First-principles data

formula & space group & case & functional & remark & μ_Rh in the PAW sphere at defect charge state q = 0 [μ_B] \\
\hline
ZnInGaO4 & R3m & Rh on Zn's site & r2SCAN meta-GGA & the spin is unsure & 0.78 \\